Computed values

DFT (r2SCAN) run on Cu5 La2 Rh5 (Pmmm, No. 47) finished: D_calc = 9.45 g/cm3, E_compound − E_competing phases = 9 meV per atom, cohesive energy per atom = 4.91 eV/atom, DOS at the Fermi level = 0.62 per eV per atom